Simulation summary

Compound, Case, Method, Remark, Result
O adlayer on the mixed Al/Ru-terminated RuAl(110) surface, slab cell with a surface area of 1.01 nm², r2SCAN+rVV10//rev-vdW-DF2, "not checked against measurements; the surface itself rearranges; at best metastable in rev-vdW-DF2; may be far too high, as forms that rebuild the surface were set aside; the slab's lower magnetic state isn't used", "ΔE_f per adsorbate at 15.8 nm^-2 vs. O2(g), mean -3.05 eV"
NH2 adlayer on the Si/Ti-terminated Ti5Si3(0001) surface, slab cell with a surface area of 1.44 nm², RPBE//rev-vdW-DF2, not checked against measurements, "adsorbate formation energy averaged over the layer, 11.1 nm⁻², with chemical potentials set by NH3(g) and H2(g) 0.09 eV"
adlayer of atomic Ni on Ni/Si-terminated NiSi(010) (axes b < a < c), slab cell with a surface area of 1.16 nm², optB88-vdW//rev-vdW-DF2, "not checked against measurements; the surface itself rearranges; lies above a mixture of thinner and denser layers in rev-vdW-DF2; may be far too high, as forms that rebuild the surface were set aside", "ΔE_f per adsorbate at 13.9 nm^-2 vs. Ni(s), mean -0.08 eV"
an adlayer of atomic O on Ir(100), 1.19 nm² cell, RPBE//rev-vdW-DF2, -, "ΔE_f per adsorbate at 14.3 nm^-2 vs. O2(g), mean -1.09 eV; ΔE_f per adsorbate at 15.9 nm^-2 vs. O2(g), mean -0.76 eV"
adlayer of iPr-amd on Al/Cu-terminated θ-CuAl2(101), "1.88 nm² cell, iPr-amd: N,N'-diisopropylacetamidinate", rev-vdW-DF2, not checked against measurements, "average formation energy ΔE_form per adsorbed species at 0.5 adsorbates/nm², with gaseous CH4, NH3 and H2 as references 5.11 eV; average formation energy ΔE_form per adsorbed species at 1.1 adsorbates/nm², with gaseous CH4, NH3 and H2 as references 5.15 eV; average formation energy ΔE_form per adsorbed species at 1.6 adsorbates/nm², with gaseous CH4, NH3 and H2 as references 5.29 eV"
"adsorbed NH layer on ZrAl3(110) (D0₂₃ structure, Al-terminated)", slab cell with a surface area of 1.47 nm², optB88-vdW//rev-vdW-DF2, not checked against measurements; the surface itself rearranges, "adsorbate formation energy averaged over the layer, 12.2 nm⁻², with chemical potentials set by NH3(g) and H2(g) -0.99 eV; adsorbate formation energy averaged over the layer, 14.3 nm⁻², with chemical potentials set by NH3(g) and H2(g) -0.89 eV"
Rh(100) surface with an ethylcyclopentadienyl adlayer, slab cell with a surface area of 1.82 nm², rev-vdW-DF2, "not checked against measurements; a forced packing, past saturation", "adsorbate formation energy averaged over the layer, 3.9 nm⁻², with chemical potentials set by CH4(g) and H2(g) 5.48 eV"
an adlayer of Me-amd on Co/Si-terminated CoSi2(110), "1.62 nm² cell, Me-amd: N,N'-dimethylacetamidinate", optB88-vdW//rev-vdW-DF2, not checked against measurements, "average formation energy ΔE_form per adsorbed species at 0.6 adsorbates/nm², with gaseous CH4, NH3 and H2 as references 2.58 eV; average formation energy ΔE_form per adsorbed species at 1.2 adsorbates/nm², with gaseous CH4, NH3 and H2 as references 2.65 eV; average formation energy ΔE_form per adsorbed species at 1.9 adsorbates/nm², with gaseous CH4, NH3 and H2 as references 2.69 eV; average formation energy ΔE_form per adsorbed species at 2.5 adsorbates/nm², with gaseous CH4, NH3 and H2 as references 2.71 eV; average formation energy ΔE_form per adsorbed species at 3.1 adsorbates/nm², with gaseous CH4, NH3 and H2 as references 2.90 eV; average formation energy ΔE_form per adsorbed species at 3.7 adsorbates/nm², with gaseous CH4, NH3 and H2 as references 3.22 eV"